Computed values

CCSD(T)//ωB97X-D3(BJ) run on gas-phase dissociative electron attachment e⁻ + tBuCHO → (CH3)2CCHO⁻ + CH3, parent molecule: 2,2-dimethylpropanal (remark: not checked against measurements) finished: E_th (thermochemical, 0 K) = 1.79 eV
PBE0-D3(BJ)//ωB97X-D3(BJ) run on LiI(g) + e⁻ → Li(g) + I⁻(g) (remark: not checked against measurements) finished: E_th (thermochemical, 0 K) = 0.43 eV
r²SCAN-D4//ωB97X-D3(BJ) run on the gas-phase dissociative electron attachment e⁻ + Ga(OAc) → Ga⁻ + OAc (remark: not checked against measurements; an atom's spin-orbit lowering may be too small) finished: E_th (thermochemical, 0 K) = 4.00 eV
B2GP-PLYP-D3(BJ)//ωB97X-D3(BJ) run on the gas-phase dissociative electron attachment e⁻ + InF(NH2) → InF⁻ + NH2 (remark: not checked against measurements) finished: E_th (thermochemical, 0 K) = 0.58 eV